Calculated properties

| compound | symmetry | case | theory | DOS near EF (about ±0.2 eV) [states/eV per atom] |
|---|---|---|---|---|
| (110) GaCoTi2 surface | P4/mmm | thickness t = 5.9 Å | DFT-PBEsol | 0.822 |